LiAg3 [Pm-3m] by r²SCAN => mean atomic volume 16.5 Å³ per atom
monoclinic Ti2HfVO8 [Pm, monoclinic] by PBE => mean atomic volume 17.6 Å³ per atom
Ni2GaAl [Fm-3m] by r²SCAN => mean atomic volume 11.8 Å³ per atom
trigonal Al5InN3P3 [P31m, trigonal] by PBE => mean atomic volume 16.0 Å³ per atom
cubic TaWMo2 [Fm-3m, cubic] by PBE => mean atomic volume 16.3 Å³ per atom
Zr2IrPdNi4Si8 [Pm] by PET-OMat-S (machine-learned potential) => mean atomic volume 14.3 Å³ per atom
SnPb3Te4 [Pm-3m] by r2SCAN+rVV10 => mean atomic volume 33.6 Å³ per atom
monoclinic InAl2GaP4 [Cm, monoclinic] by PBE => mean atomic volume 22.1 Å³ per atom